Simulation summary

Si-O cleavage by aqueous HO<sub>2</sub>⁻ (O-O bond preserved) in a SiF<sub>3</sub>-OSiH<sub>3</sub> cluster representing SiO<sub>2</sub> (associative alternative to the lowest reaction path identified, at 1 M etchant with 3 more explicit waters) was studied in r2SCAN-D4/SMD//B3LYP-D4 (remark: this method missed its lab check; rough, as a constrained structure stands in for a saddle), where its Gibbs free energy barrier at 25 °C (largest rise from the reactants or any preceding minimum) equals 50.1 kJ mol⁻¹.
the surface step RuF<sub>2</sub>* + H* → RuF* + HF* on the (0001) face of ruthenium was studied in harmonic transition-state theory on RPBE//rev-vdW-DF2 (remark: a lower path, on which other bonds change too, may exist; a lower minimum than the products' lies just after the saddle), where its log₁₀(k_−1/s⁻¹), reverse step, per site with θ = 1 for each reacting adsorbate, T = 300 °C equals 5.6.
Within r2SCAN meta-GGA, an In atom (bonded to 5 O; to 6 O without the defect; 2.32 Å from the defect) at an O vacancy holding one H (charge +1; as H on metal; the missing O was bonded to 3 In; nearest metals In at 1.9 Å, In at 2.2 Å, In at 2.3 Å, Ga at 2.9 Å and Ga at 3.5 Å) in non-crystalline InGaZnO<sub>4</sub> formed by cooling at 3 kelvin per picosecond (remark: not checked against measurements; a learned potential made the glass; without the cell's charged background, about 0.2 eV higher per unit of positive charge; with the core hole its sign may differ) is found to have an In 1s binding energy shift in the initial-state approximation, relative to the In mean in the pristine film of 0.15 eV and an In 1s binding energy shift without final-state effects, relative to the same atom in the absence of the defect of 0.59 eV.
Within DFT (PBEsol), the Σ = 3 asymmetrical [1-10] tilt boundary (11-1)/(-1-15) in b.c.c. molybdenum (remark: not checked against measurements) is found to have a W<sub>sep</sub> of 5.83 J/m².